DFT results

Within r2SCAN, the Si_As defect in Al₂AsP (space group P6̄m2) (1 of 9 replaced) is found to have a density of states within about 0.4 eV of the Fermi level of 0.204 states/eV per atom. The Ca_Pt× defect (4-fold site) in Ca₂CuGa₄Pt₃ (space group P4̄m2) (30-atom host supercell) was studied in PBEsol, where its density of states within about 0.4 eV of the Fermi level equals 0.479 states/eV per atom. Pb substituting for Al in Ta4AlC3 (space group P63/mmc) (25% Pb) was studied in r2SCAN+SOC, where its density of states within about 0.4 eV of the Fermi level equals 0.317 states/eV per atom. The Be_Pd defect in δ-Al₃Pd₂ (1 of 18 replaced) was studied in PBEsol, where its density of states within about 0.4 eV of the Fermi level equals 0.233 states/eV per atom. CoPdTi₄ (space group P2/m) was studied in r2SCAN, where its density of states within about 0.4 eV of the Fermi level equals 0.765 states/eV per atom. Vanadium at the W position in WP₂ (tungsten diphosphide) (space group C2/m) (8.33% V-doped) was studied in PBEsol, where its density of states within about 0.4 eV of the Fermi level equals 0.326 states/eV per atom. The Ge_As defect (8-fold site) in As₄Ti₄Zr₃ (space group Immm) (12.5% Ge-doped) was studied in PBEsol, where its density of states within about 0.4 eV of the Fermi level equals 0.710 states/eV per atom. Within PBEsol, the Cs_Ba defect (site 1 of 2) in 4H-barium ruthenate (1 of 8 replaced) is found to have a density of states within about 0.4 eV of the Fermi level of 0.609 states/eV per atom. The Zrᵢ× defect in OZr₄ (space group R3̄) (30-atom host supercell) was studied in r2SCAN, where its density of states within about 0.4 eV of the Fermi level equals 0.659 states/eV per atom. The Va_Cr× defect (site 2 of 2) in AuC₂Cr₄Ga (space group P6̄m2) (32-atom host supercell) was studied in GAM (remark: doubtful: the cells may be in different spin or electronic states, so their differences needn't come from the stated change), where its density of states within about 0.4 eV of the Fermi level equals 0.812 states/eV per atom. Within r2SCAN, PdNi2Ge4 (space group R-3m) is found to have a density of states within about 0.4 eV of the Fermi level of 0.330 states/eV per atom. The Va_Mg× defect in MgRh₄Sc (space group F4̄3m) (24-atom host supercell) was studied in r2SCAN, where its density of states within about 0.4 eV of the Fermi level equals 0.849 states/eV per atom. Within GFN1-xTB (tight binding), the Va_Ge× defect (site 3 of 3) in Ge₇Sn (space group R3) (32-atom host supercell) is found to have a density of states within about 0.4 eV of the Fermi level of 0.337 states/eV per atom. Within HSE06, PtAg2 (space group P2/m) is found to have a density of states within about 0.4 eV of the Fermi level of 0.293 states/eV per atom. Within vdW-DF-C09, Pt₄SSe₉V (space group P3m1) is found to have a density of states within about 0.4 eV of the Fermi level of 0.324 states/eV per atom, a spin polarisation near the Fermi level of 51.76 % and a largest spin moment on one atom of 1.600 μB. Within optB86b-vdW, a neutral As vacancy (next to 5 Sc and 1 Ti) in Sc4TiAs5 (space group I4/m) (40-atom cell) is found to have a density of states within about 0.4 eV of the Fermi level of 0.410 states/eV per atom.